Calculated properties

[DFT-PBEsol] interstitial H at the coincidence interface of Si-terminated NiSi2(111) with O-terminated α-quartz SiO2(0001), one solute per 0.88 nm² of interface, lattice-matched at 7:4 surface cells with a 19.1° twist, mismatch strain of 2.4% and 2.4% taken up by SiO2 (remark: not checked against measurements; an idealized interface, with no sites tried inside the SiO2; the partner has distorted): energy of the solute at its most stable segregation site minus that at an interstitial site in bulk NiSi2 = -1.65 eV